{"formula": "substitutional Cl at the O site in a-InGaZnO with In:Ga:Zn = 1:1:4", "case": "where the host O had bonds of 1.82 Å to Ga and 1.90 and 1.94 Å to Zn, Fermi level at the bottom of the conduction band, with respect to 1/2 Cl2 and 1/2 O2", "xc": "HISS", "remark": "a learned potential made the glass; not checked against measurements; one site in one model", "formation energy in charge state +1 [eV]": 2.06, "formation energy in charge state -1 [eV]": 2.19}
{"formula": "CH2C adsorbed on Ru(10-15)", "xc": "RPBE//rev-vdW-DF2", "remark": "the same calculation in rev-vdW-DF2 missed its lab check", "formation energy relative to CH4(g) and H2(g) [eV]": 2.02}
{"formula": "SiH2OC(CH3)(CHC(CH3)(O)) adsorbed on Mo(110)", "xc": "r2SCAN+rVV10//rev-vdW-DF2", "remark": "the same calculation in rev-vdW-DF2 missed its lab check", "energy of formation from CH4(g), H2O(g), SiH4(g) and H2(g) [eV]": 1.30}
{"formula": "O interstitial in 2:3:1 (In:Ga:Zn) amorphous In-Ga-Zn oxide", "case": "ε_F at the CBM, chemical potential from ½O2, site with a peroxo group for q = 0, binding Ga (1.89 Å) and In (2.37 Å) through one O, Ga (1.94 Å) and In (2.20 Å) through the other", "xc": "HSE06", "remark": "a learned potential made the glass; not checked against measurements, and a related check on crystals missed; a single hole may be bound too weakly; one site in one model", "formation energy in charge state -1 [eV]": 0.57}
{"formula": "substitutional N at the O site in a-InGaZnO with In:Ga:Zn = 5:1:6", "case": "where the host O had bonds of 1.82 Å to Ga and 2.15 and 2.16 Å to In, Fermi level at the bottom of the conduction band, with respect to 1/2 N2 and 1/2 O2", "xc": "HSE06", "remark": "a learned potential made the glass; not checked against measurements, and a related check on crystals missed; one site in one model; may include the glass's own relaxation", "formation energy in charge state +1 [eV]": 4.54, "formation energy in charge state -1 [eV]": 4.22}
{"formula": "CCHCHC on the (111) surface of rhodium precovered with 4.0 nitrogen atoms per nm²", "case": "in-plane cell area 1.01 nm²", "xc": "r2SCAN+rVV10//rev-vdW-DF2", "remark": "the same calculation in rev-vdW-DF2 missed its lab check on clean surfaces; the slab's lower magnetic state isn't used", "formation energy relative to CH4(g) and H2(g) [eV]": 5.10, "change in adsorption energy relative to the clean surface (positive = weaker binding) [eV]": 0.77}
{"formula": "oxygen vacancy near the a-Al2O3/a-In3GaZn2O8 interface", "case": "a-Al2O3 side, 0.4 Å from interface 1, site with 3 Al nearest neighbors, Fermi level at the valence band maximum of a-In3GaZn2O8, O2 molecule reference", "xc": "r²SCAN", "remark": "one site in one model; not checked against measurements", "defect formation energy in charge state 0 [eV]": 6.31}
{"formula": "SiH3SiH2 on the Si-terminated tetragonal MoSi2(112) surface at an initial O coverage of 7.3 atoms/nm²", "case": "in-plane cell area 1.24 nm²", "xc": "optB88-vdW//rev-vdW-DF2", "remark": "the same calculation in rev-vdW-DF2 missed its lab check on clean surfaces; the surface itself rearranges; the layer rearranges into a lower form than its reference; the layer has a lower arrangement that the search missed; may include a further rebuilding of the surface", "formation energy relative to SiH4(g) and H2(g) [eV]": -0.74, "change in adsorption energy relative to the clean surface (positive = weaker binding) [eV]": 0.20}
{"formula": "interstitial O2 molecule in amorphous In-Ga-Zn oxide (In:Ga:Zn = 3:1:2)", "case": "E_F = E_CBM, with respect to O2(g), site bordering a void, geometry at charge 0: spin-triplet O2, both O atoms without metal bonds", "xc": "HISS", "remark": "a learned potential made the glass; not checked against measurements, and a related check on crystals missed; without dispersion; one site in one model", "formation energy in charge state 0 [eV]": 1.69}
{"formula": "cyclo[C(CH2CH3)(SiH2)CHCHCHCH] adsorbate on CsCl-type RuSi(110), Ru/Si-terminated", "xc": "optB88-vdW//rev-vdW-DF2", "remark": "the same calculation in rev-vdW-DF2 missed its lab check", "ΔE_f (vs. CH4(g), SiH4(g), H2(g)) [eV]": 5.16}
{"formula": "Mo(HN(CH3)2)(N(CH3)2)N adsorbed on Mo/N-terminated β-Mo2N(001)", "xc": "optB88-vdW//rev-vdW-DF2", "remark": "the same calculation in rev-vdW-DF2 missed its lab check", "formation energy referenced to solid Mo and gas-phase CH4, NH3 and H2 [eV]": 1.59}
{"formula": "CHCHCHCHCH adsorbed on Co(0001)", "xc": "RPBE//rev-vdW-DF2", "remark": "the same calculation in rev-vdW-DF2 missed its lab check", "formation energy relative to CH4(g) and H2(g) [eV]": 6.73}
{"formula": "O-vacancy defect near the SiO2–4H-SiC(11-20) interface", "case": "4.9 Å into the amorphous SiO2 from interface 1, at a site bonded to 2 Si, Fermi level at the VBM of 4H-SiC, against O2 molecules", "xc": "HSE06", "remark": "one site in one model; not checked against measurements", "defect formation energy in charge state +1 [eV]": 4.85, "defect formation energy in charge state 0 [eV]": 5.48}
{"formula": "Ti(cyclo[CCHCHCHCHCH])(C6H6) adsorbed on Al-terminated Al3Ti(110)", "xc": "optB88-vdW//rev-vdW-DF2", "remark": "the same calculation in rev-vdW-DF2 missed its lab check", "energy of formation from Ti(s), CH4(g) and H2(g) [eV]": 11.40}
{"formula": "Al(N(CH3)2)3Cl adsorbed on Al/Rh-terminated RhAl(110)", "xc": "rev-vdW-DF2", "remark": "this method missed its lab check", "formation energy w.r.t. Al(s) + CH4(g) + NH3(g) + HCl(g) + H2(g) [eV]": 1.22}
{"formula": "oxygen vacancy near the a-Al2O3/a-SiO2 interface", "case": "depth 2.1 Å in a-Al2O3 from interface 1, site with 3 Al bonds, Fermi level at the a-Al2O3 valence-band maximum, referenced to O2 molecules", "xc": "r²SCAN", "remark": "one site in one model; an unsure charge correction; a lower structure may be missing; not checked against measurements", "defect formation energy in charge state +2 [eV]": 0.74}
{"formula": "single H trapped at an O vacancy in amorphous In–Zn–O with an In:Zn cation ratio of 5:1", "case": "site mean, E_F set to the CBM, μ values = ½E(O2) and ½E(H2)", "xc": "HSE06 (relaxed in HSE06)", "remark": "a learned potential made the glass; not checked against measurements", "formation energy in charge state +1 [eV]": 2.47}
{"formula": "SiC adsorbed on Si-terminated CoSi2(111)", "xc": "rev-vdW-DF2", "remark": "this method missed its lab check", "ΔE_f (vs. CH4(g), SiH4(g), H2(g)) [eV]": 2.08}
{"formula": "atomic Si adsorbed on Si-terminated TiSi(210) (axes b < c < a)", "xc": "RPBE//rev-vdW-DF2", "remark": "the same calculation in rev-vdW-DF2 missed its lab check", "formation energy relative to SiH4(g) and H2(g) [eV]": 0.26}
{"formula": "interstitial O in amorphous InGaZnO4 of low density (5.24 g/cm³)", "case": "at a site where it rests at charge 0 as a peroxide ion, with O bonded to Zn at 2.11 Å, In at 2.21 Å, and O bonded to Ga at 1.90 Å, In at 2.25 Å, Fermi level at the conduction band minimum, against ½O2", "xc": "DD-PBE0", "remark": "a learned potential made the glass; not checked against measurements, and a related check on crystals missed; one site in one model", "formation energy in charge state 0 [eV]": 0.88, "formation energy in charge state -2 [eV]": -2.06}
{"formula": "substitutional F at the O site in a-InGaZnO with In:Ga:Zn = 10:1:1", "case": "site mean, E_F set to the CBM, μ values = ½E(F2) and ½E(O2)", "xc": "HISS", "remark": "a learned potential made the glass; not checked against measurements; the sites that gave a value needn't be typical; some sites trap no further electrons; some of its traps are shallow in r2SCAN, and may ionise in a larger cell", "formation energy in charge state -1 [eV]": 0.74}
{"formula": "BHCl/Ni(111)", "xc": "RPBE//rev-vdW-DF2", "remark": "the same calculation in rev-vdW-DF2 missed its lab check", "ΔE_f (vs. BH3(g), HCl(g), H2(g)) [eV]": -1.92}
{"formula": "CCC adsorbed on Si-terminated ZrSi2(021) (axes c < a < b)", "xc": "optB88-vdW//rev-vdW-DF2", "remark": "the same calculation in rev-vdW-DF2 missed its lab check", "formation energy relative to CH4(g) and H2(g) [eV]": 4.54}
{"formula": "B2/Ir(211)", "xc": "rev-vdW-DF2", "remark": "this method missed its lab check", "formation energy relative to BH3(g) and H2(g) [eV]": -3.24}